DFT results

Formula & Case & Theory & Remark & Result \\
\hline
TiO2 with a rutile-type crystal structure & (001) film clamped to the lattice of RuO2, space group P42/mnm, the ideal rutile cell's axes a ≤ b & PBEsol on r²SCAN+rVV10 geometries & not checked against measurements & mean Ti Born charge Z* parallel to a 6.56 e; average Born dynamical charge of Ti along b 6.56 e; Born effective charge along c averaged over all Ti ions 7.50 e; mean O Born charge Z* parallel to a -3.28 e; average Born dynamical charge of O along b -3.28 e; Born effective charge along c averaged over all O ions -3.75 e \\
RhCl(CO)2 adsorbed on Al/Rh-terminated RhAl(110) & - & r²SCAN+rVV10//rev-vdW-DF2 & the same calculation in rev-vdW-DF2 missed its lab check; some starts fell apart, so it may be short-lived & adsorption energy (negative values indicate binding) -3.70 eV; formation energy (reference states: Rh(s), CH4(g), H2O(g), HCl(g), H2(g)) 1.94 eV \\